K2AgCuF6 (space group P21/c) by r2SCAN+rVV10 => magnetic moment 0.00 μB per atom
BiSiTe3 (space group R-3) by r2SCAN+rVV10 => magnetic moment 0.00 μB per atom